DFT results

With rev-vdW-DF2, we obtain for cyclo-CH(CH2CH3)CH2CH2CH2CH2CH2 adsorbed on Mo(111) (remark: this method missed its lab check) an adsorption energy E_ads (negative = bound) of -0.75 eV and an E_form using CH4 gas and H2 gas as references of 4.25 eV. With ωB97M(2)//PBE0-D3(BJ), we obtain for the gas-phase reaction PtMe2(cod) + HF → PtMeF(cod) + CH4 (cod: 1,5-cyclooctadiene) (remark: not checked against measurements) an enthalpy change of the reaction at 298 K of -44.3 kJ mol⁻¹.